Simulation summary

Q: What does harmonic transition-state theory on RPBE//rev-vdW-DF2 give for Mo(PF₃)* → Mo* + PF₃* on the Si-terminated (110) surface of Mo₅Si₃ (remark: a ligand is bound by another atom than usual)?
A: The base-10 logarithm of the forward reaction rate constant in s⁻¹ at 200 °C is 1.1, the base-10 logarithm of the forward reaction rate constant in s⁻¹ at 300 °C is 3.2 and the base-10 logarithm of the forward reaction rate constant in s⁻¹ at 400 °C is 4.6.

Q: What does harmonic transition-state theory on rev-vdW-DF2 give for the bimolecular surface step RuCl₃(ad) + Al(CH₃CH(CH₂)CH₃)3Cl(ad) → Ru(CH₃CH(CH₂)CH₃)Cl₃(ad) + Al(CH₃CH(CH₂)CH₃)2Cl(ad) on the Al/Ru-terminated (110) facet of RuAl (remark: this method missed its lab check on barriers)?
A: The common logarithm of the rate constant of the forward reaction in s⁻¹ per site, at 200 °C and unit coverages is 5.6, the common logarithm of the rate constant of the forward reaction in s⁻¹ per site, at 300 °C and unit coverages is 6.7, the common logarithm of the rate constant of the forward reaction in s⁻¹ per site, at 400 °C and unit coverages is 7.5 and the log₁₀(k_−1/s⁻¹), reverse step, per site with θ = 1 for each reacting adsorbate, T = 300 °C is -7.9.

Q: What does harmonic transition-state theory on RPBE//rev-vdW-DF2 give for the elementary step SiHCl₃* → SiCl₃* + H* on the Ni/Si-terminated NiSi(111) surface precovered by 1.9 Me-amd nm⁻² (1.54 nm² cell, Me-amd: N,N'-dimethylacetamidinate) (remark: the layer rearranges into a higher form than its reference, and a lower one may exist; the search may have missed a lower arrangement of the layer; may be too fast, as any rise to the separated fragments isn't counted; the reactant is unbound in this method, so this means little)?
A: The base-10 logarithm of the forward reaction rate constant in s⁻¹ at 200 °C is 10.8, the base-10 logarithm of the forward reaction rate constant in s⁻¹ at 300 °C is 11.0 and the base-10 logarithm of the forward reaction rate constant in s⁻¹ at 400 °C is 11.2.

Task: estimate the harmonic transition-state theory on r2SCAN+rVV10//rev-vdW-DF2 result for the elementary step CH₃CH* → CH₃* + CH* on CoSi₂(110) with mixed Co/Si termination (remark: the same calculation in rev-vdW-DF2 missed its lab check on barriers).
Answer: base-10 logarithm of the forward reaction rate constant in s⁻¹ at 200 °C -9.7, base-10 logarithm of the forward reaction rate constant in s⁻¹ at 300 °C -5.7, base-10 logarithm of the forward reaction rate constant in s⁻¹ at 400 °C -2.9 and log₁₀(k_−1/s⁻¹), reverse step, per site with θ = 1 for each reacting adsorbate, T = 300 °C -5.8